Task: estimate the r2SCAN result for scheelite-type YAsO4 (space group I41/a).
Answer: lattice contribution to the thermal conductivity at 300 K, maximized over direction (Boltzmann equation, r2SCAN functional) 13.05 W m⁻¹ K⁻¹ and lattice heat conductivity over linear thermal expansivity (λ_lat/α) at 300 K with the r2SCAN functional 1.70 MW/m

Q: What does r2SCAN give for IrPTe (space group Pbca) (temperature: 300)?
A: The lattice contribution to the thermal conductivity at 300 K, maximized over direction (Boltzmann equation, r2SCAN functional) is 29.77 W m⁻¹ K⁻¹, the κ_L (avg., isotopically pure, 300 K, r2SCAN-BTE) is 26.61 W m⁻¹ K⁻¹, the 4ph scattering rate Γ_4ph normalised by the total rate for heat-carrying modes at 300 K (BTE with r2SCAN force constants) is 4.8 %, the Λ at κ_cum/κ_L = 0.5 (r2SCAN phonon BTE, 300 K) is 119.5 nm, the r2SCAN-BTE κ_l ∥ a at 300 K is 27.48 W m⁻¹ K⁻¹ and the lattice thermal conductivity along the b axis at 300 K (BTE, r2SCAN) is 29.77 W m⁻¹ K⁻¹.

Q: What does r2SCAN give for Zn2SiO4 (space group I-42d) (temperature: 300)?
A: The lattice contribution to the thermal conductivity at 300 K, maximized over direction (Boltzmann equation, r2SCAN functional) is 11.12 W m⁻¹ K⁻¹, the κ_L (avg., isotopically pure, 300 K, r2SCAN-BTE) is 10.82 W m⁻¹ K⁻¹, the 4ph scattering rate Γ_4ph normalised by the total rate for heat-carrying modes at 300 K (BTE with r2SCAN force constants) is 5.8 %, the Λ at κ_cum/κ_L = 0.5 (r2SCAN phonon BTE, 300 K) is 82.0 nm, the r2SCAN-BTE κ_l ∥ a at 300 K is 10.28 W m⁻¹ K⁻¹ and the lattice thermal conductivity along the b axis at 300 K (BTE, r2SCAN) is 10.28 W m⁻¹ K⁻¹.

Task: estimate the r2SCAN+rVV10 result for Se8S (space group C2) (temperature: 300).
Answer: lattice contribution to the thermal conductivity at 300 K, maximized over direction (Boltzmann equation, r2SCAN functional) 3.42 W m⁻¹ K⁻¹, κ_L (avg., isotopically pure, 300 K, r2SCAN-BTE) 1.60 W m⁻¹ K⁻¹, 4ph scattering rate Γ_4ph normalised by the total rate for heat-carrying modes at 300 K (BTE with r2SCAN force constants) 15.0 %, Λ at κ_cum/κ_L = 0.5 (r2SCAN phonon BTE, 300 K) 8.4 nm, r2SCAN-BTE κ_l ∥ a at 300 K 0.68 W m⁻¹ K⁻¹ and lattice thermal conductivity along the b axis at 300 K (BTE, r2SCAN) 0.63 W m⁻¹ K⁻¹

Task: estimate the r2SCAN result for chalcopyrite CuAlS2 (temperature: 300).
Answer: lattice contribution to the thermal conductivity at 300 K, maximized over direction (Boltzmann equation, r2SCAN functional) 7.05 W m⁻¹ K⁻¹, κ_L (avg., isotopically pure, 300 K, r2SCAN-BTE) 7.01 W m⁻¹ K⁻¹, 4ph scattering rate Γ_4ph normalised by the total rate for heat-carrying modes at 300 K (BTE with r2SCAN force constants) 14.8 %, Λ at κ_cum/κ_L = 0.5 (r2SCAN phonon BTE, 300 K) 313.5 nm, r2SCAN-BTE κ_l ∥ a at 300 K 7.05 W m⁻¹ K⁻¹ and lattice thermal conductivity along the b axis at 300 K (BTE, r2SCAN) 7.05 W m⁻¹ K⁻¹

Q: What does r2SCAN give for Sr3La4O9 (space group Cc)?
A: The lattice contribution to the thermal conductivity at 300 K, maximized over direction (Boltzmann equation, r2SCAN functional) is 2.45 W m⁻¹ K⁻¹.

Task: estimate the r2SCAN result for Be3GeP2S2 (space group P-4m2) (temperature: 300).
Answer: lattice contribution to the thermal conductivity at 300 K, maximized over direction (Boltzmann equation, r2SCAN functional) 67.93 W m⁻¹ K⁻¹, κ_L (avg., isotopically pure, 300 K, r2SCAN-BTE) 59.76 W m⁻¹ K⁻¹, 4ph scattering rate Γ_4ph normalised by the total rate for heat-carrying modes at 300 K (BTE with r2SCAN force constants) 4.1 %, Λ at κ_cum/κ_L = 0.5 (r2SCAN phonon BTE, 300 K) 135.3 nm, r2SCAN-BTE κ_l ∥ a at 300 K 67.93 W m⁻¹ K⁻¹ and lattice thermal conductivity along the b axis at 300 K (BTE, r2SCAN) 67.93 W m⁻¹ K⁻¹

Q: What does r2SCAN give for HfSnO4 (space group Cmmm) (temperature: 300, grain: 20)?
A: The lattice contribution to the thermal conductivity at 300 K, maximized over direction (Boltzmann equation, r2SCAN functional) is 44.83 W m⁻¹ K⁻¹, the κ_L (avg., isotopically pure, 300 K, r2SCAN-BTE) is 32.16 W m⁻¹ K⁻¹, the 4ph scattering rate Γ_4ph normalised by the total rate for heat-carrying modes at 300 K (BTE with r2SCAN force constants) is 3.5 %, the Λ at κ_cum/κ_L = 0.5 (r2SCAN phonon BTE, 300 K) is 72.4 nm, the r2SCAN-BTE κ_l ∥ a at 300 K is 24.11 W m⁻¹ K⁻¹ and the lattice thermal conductivity along the b axis at 300 K (BTE, r2SCAN) is 25.79 W m⁻¹ K⁻¹.

Task: estimate the r2SCAN result for Mg3BN3 (space group P4/mmm).
Answer: lattice contribution to the thermal conductivity at 300 K, maximized over direction (Boltzmann equation, r2SCAN functional) 17.41 W m⁻¹ K⁻¹

Q: What does r2SCAN give for ordered Ge0.875Si0.125O2 (space group Cmmm) (temperature: 300)?
A: The lattice contribution to the thermal conductivity at 300 K, maximized over direction (Boltzmann equation, r2SCAN functional) is 50.96 W m⁻¹ K⁻¹, the κ_L (avg., isotopically pure, 300 K, r2SCAN-BTE) is 35.41 W m⁻¹ K⁻¹, the 4ph scattering rate Γ_4ph normalised by the total rate for heat-carrying modes at 300 K (BTE with r2SCAN force constants) is 2.4 %, the Λ at κ_cum/κ_L = 0.5 (r2SCAN phonon BTE, 300 K) is 87.0 nm, the r2SCAN-BTE κ_l ∥ a at 300 K is 24.59 W m⁻¹ K⁻¹ and the lattice thermal conductivity along the b axis at 300 K (BTE, r2SCAN) is 26.09 W m⁻¹ K⁻¹.

Q: What does r2SCAN give for Sr2AgHgCdV3O12 (space group Ibca) (temperature: 300)?
A: The lattice contribution to the thermal conductivity at 300 K, maximized over direction (Boltzmann equation, r2SCAN functional) is 1.02 W m⁻¹ K⁻¹, the κ_L (avg., isotopically pure, 300 K, r2SCAN-BTE) is 0.98 W m⁻¹ K⁻¹, the 4ph scattering rate Γ_4ph normalised by the total rate for heat-carrying modes at 300 K (BTE with r2SCAN force constants) is 17.2 %, the Λ at κ_cum/κ_L = 0.5 (r2SCAN phonon BTE, 300 K) is 1.6 nm, the r2SCAN-BTE κ_l ∥ a at 300 K is 1.01 W m⁻¹ K⁻¹ and the lattice thermal conductivity along the b axis at 300 K (BTE, r2SCAN) is 1.02 W m⁻¹ K⁻¹.

Q: What does r2SCAN+rVV10 give for CuAuWTe4 (space group I222) (temperature: 300)?
A: The lattice contribution to the thermal conductivity at 300 K, maximized over direction (Boltzmann equation, r2SCAN functional) is 3.36 W m⁻¹ K⁻¹, the κ_L (avg., isotopically pure, 300 K, r2SCAN-BTE) is 2.51 W m⁻¹ K⁻¹, the 4ph scattering rate Γ_4ph normalised by the total rate for heat-carrying modes at 300 K (BTE with r2SCAN force constants) is 9.8 %, the Λ at κ_cum/κ_L = 0.5 (r2SCAN phonon BTE, 300 K) is 59.3 nm, the r2SCAN-BTE κ_l ∥ a at 300 K is 3.14 W m⁻¹ K⁻¹ and the lattice thermal conductivity along the b axis at 300 K (BTE, r2SCAN) is 3.36 W m⁻¹ K⁻¹.

Task: estimate the r2SCAN+rVV10 result for TlNbSe3 (space group P212121) (temperature: 300).
Answer: lattice contribution to the thermal conductivity at 300 K, maximized over direction (Boltzmann equation, r2SCAN functional) 1.49 W m⁻¹ K⁻¹, κ_L (avg., isotopically pure, 300 K, r2SCAN-BTE) 0.75 W m⁻¹ K⁻¹, 4ph scattering rate Γ_4ph normalised by the total rate for heat-carrying modes at 300 K (BTE with r2SCAN force constants) 15.0 %, Λ at κ_cum/κ_L = 0.5 (r2SCAN phonon BTE, 300 K) 3.0 nm, r2SCAN-BTE κ_l ∥ a at 300 K 0.39 W m⁻¹ K⁻¹ and lattice thermal conductivity along the b axis at 300 K (BTE, r2SCAN) 1.49 W m⁻¹ K⁻¹

Task: estimate the r2SCAN result for ZnSi7P2 (space group P-4m2) (temperature: 300, grain: 20).
Answer: lattice contribution to the thermal conductivity at 300 K, maximized over direction (Boltzmann equation, r2SCAN functional) 46.96 W m⁻¹ K⁻¹, κ_L (avg., isotopically pure, 300 K, r2SCAN-BTE) 40.07 W m⁻¹ K⁻¹, 4ph scattering rate Γ_4ph normalised by the total rate for heat-carrying modes at 300 K (BTE with r2SCAN force constants) 5.5 %, Λ at κ_cum/κ_L = 0.5 (r2SCAN phonon BTE, 300 K) 197.6 nm, r2SCAN-BTE κ_l ∥ a at 300 K 46.96 W m⁻¹ K⁻¹ and lattice thermal conductivity along the b axis at 300 K (BTE, r2SCAN) 46.96 W m⁻¹ K⁻¹

Task: estimate the r2SCAN result for kesterite-type Cu2ZnGeS4 (temperature: 300).
Answer: lattice contribution to the thermal conductivity at 300 K, maximized over direction (Boltzmann equation, r2SCAN functional) 8.47 W m⁻¹ K⁻¹, κ_L (avg., isotopically pure, 300 K, r2SCAN-BTE) 8.52 W m⁻¹ K⁻¹, 4ph scattering rate Γ_4ph normalised by the total rate for heat-carrying modes at 300 K (BTE with r2SCAN force constants) 13.3 %, Λ at κ_cum/κ_L = 0.5 (r2SCAN phonon BTE, 300 K) 157.2 nm, r2SCAN-BTE κ_l ∥ a at 300 K 8.47 W m⁻¹ K⁻¹ and lattice thermal conductivity along the b axis at 300 K (BTE, r2SCAN) 8.47 W m⁻¹ K⁻¹

Q: What does r2SCAN give for Zr4O5N2 (space group I4cm)?
A: The lattice contribution to the thermal conductivity at 300 K, maximized over direction (Boltzmann equation, r2SCAN functional) is 6.96 W m⁻¹ K⁻¹.